Formula  Space group  Case  Method  Remark  Result
tetragonal Ba4Bi2O(100) slab  I4mm  13.0-Å-thick slab  r2SCAN meta-GGA  -  surface energy per unit area 0.62 J m-2
Zr3N2  Immm  neutral Zr vacancy (site 1 of 2), 35-atom cell  DFT (PBEsol)  -  electronic DOS in a window of about ±0.4 eV centered on the Fermi energy 0.466 states/eV per atom
orthorhombic Ti2FePtN  Cmmm  -  r2SCAN meta-GGA  -  calculated energy gap 0.00 eV
Zr3Pt4  R-3  Al substituting for Pt (site 1 of 3), 1 in 16  WC  doubtful: it includes the strain energy of another functional's geometry  energy of substitution 1.25 eV
trigonal CsKNa2Te2(10-10) slab  P-3m1  13.9-Å-thick slab  DFT (PBEsol)  -  ionisation energy 4.05 eV
orthorhombic Nb5Tl  Cmmm  -  r2SCAN meta-GGA  -  calculated density 9.942 g/cm^3; average nearest-neighbor distance 2.824 angstrom; cell parameter a 4.688 angstrom; cell length b 13.70 angstrom; unit cell dimension c 3.479 angstrom; average distance between Nb and its 2 nearest neighbours 2.805 angstrom
tetragonal AuAgIn4  P4/mmm  -  PET-MAD-S 1.6 (machine-learned potential)  -  cell volume per atom 24.0 Å3/atom
tetragonal Zr2NbRh(110) slab  P4/mmm  9.3-Å-thick slab  PET-OMAD-S (machine-learned potential)  -  surface energy per unit area 1.68 J m-2
monoclinic Cd2ZnTe3  Cc  S dopant on a Te site (site 2 of 3), 1-in-18 replacement  PET-MAD-S 1.6 (machine-learned potential)  -  energy of substitution -0.38 eV
KBrF6  R-3m  -  HSE06 hybrid DFT  -  calculated direct band gap 5.283 eV
orthorhombic Be2CdSe3  Fdd2  -  HSE06 hybrid DFT  -  calculated direct band gap 3.399 eV
trigonal Rb2LiRhH6  P-3m1  neutral Li vacancy defect, 60-atom cell, μ_i = μ_i(pure element)  DFT-LDA  doubtful: it includes the strain energy of another functional's geometry  ΔE_f 3.66 eV
orthorhombic La2OS2  Ibam  Se dopant on an O site, 1-in-6 replacement  MACE-MPA-0 (machine-learned potential)  -  energy of substitution 5.01 eV
TaRh3  -  film, in (0001) orientation,, thickness ≈ 11 Å, Cu substituted for the outermost Rh  r2SCAN meta-GGA  -  electronic DOS in a window of about ±0.2 eV centered on the Fermi energy 0.492 states/eV per atom
monoclinic Mo2ReS5Te  Cm  Sb dopant on a Te site, 1-in-4 replacement  r2SCAN+SOC  -  electronic DOS in a window of about ±0.4 eV centered on the Fermi energy 0.262 states/eV per atom
triclinic HfZrTiPdNi3As4  P1  P dopant on an As site (5-fold site), 1-in-12 replacement  r2SCAN+rVV10  -  energy of substitution -0.47 eV